According to LDA, PtCu2 in C2/m has a volume of 12 Å^3/atom.
At the PBEsol level, CsInO2 in P6_3/mmc (P = 8 GPa) shows an ε(0) of 11.
According to PET-OMAD-S (machine-learned potential), WGeSi in I4mm has a volume of 14 Å^3/atom.
At the PET-MAD-S 1.6+D3(BJ) (machine-learned potential) level, NaAsF4 in R-3m shows a single-crystal elastic constant C44 of 35.54 GPa, a VRH Poisson's ratio of 0.362, a polycrystalline longitudinal sound velocity of 4.978 km s⁻¹, a transverse acoustic velocity v_T in polycrystalline form of 2.314 km s⁻¹ and a Θ_D (elastic) of 334.8 K.
At the AM05 level, W2MoN3 in P3m1 (+2% (0001) biaxial strain) (remark: doubtful) shows an E_strain of 11.87 meV/atom.
According to PBEsol, Al4PSbAs2 in I-4 has a directionally averaged hole effective mass (harmonic mean) of 0.245 m0.
According to GFN1-xTB (tight binding), Co3Ni2Si10 in C2/m ([001] axis strained uniaxially by +1%) has an E_strain of 0.585 meV/atom and a uniaxial stress (+ tensile, − compressive) of 1.284 GPa.
According to PBEsol, Co6ZrSiGe5 in P-6m2 ([1-100] axis strained uniaxially by +1.5%) has a volume of 13 Å^3/atom.
At the PBE level, RbSrLaTeO6 in F-43m shows an E_form of -2.1 eV/atom.
According to PET-OMat-S (machine-learned potential), FeCoNi in I4mm has a volume of 11 Å^3/atom.
According to PBEsol, BaSrZrTiO6 in P4/n has a CBM effective mass of 0.61 m0.
At the SevenNet-0 (machine-learned potential) level, KCuWCl6 in F-43m shows a volume of 26 Å^3/atom.